DFT results

Task: estimate the r2SCAN result for BiSnAg6 (Pmm2, no. 25).
Answer: (ρλ)_max (worst transport axis) 20.6 ×10⁻¹⁶ Ω m²

Task: estimate the r2SCAN+rVV10 result for ZrY2Te4 (C2/m, no. 12).
Answer: (ρλ)_max (worst transport axis) 121 ×10⁻¹⁶ Ω m²

Q: What does r2SCAN give for AlRuZrSc (P4mm, no. 99)?
A: The (ρλ)_max (worst transport axis) is 54.0 ×10⁻¹⁶ Ω m².

Task: estimate the r2SCAN result for PtGaO4 (I41md).
Answer: (ρλ)_max (worst transport axis) 187 ×10⁻¹⁶ Ω m² and spin polarization of the current -100 %